Simulation summary

We ran PBEsol on La₄Pt₂Pd₂As₃P (C2) (-1% (001) biaxial strain) and found that its average of the two in-plane principal stresses (tension taken as positive) is -2.882 GPa.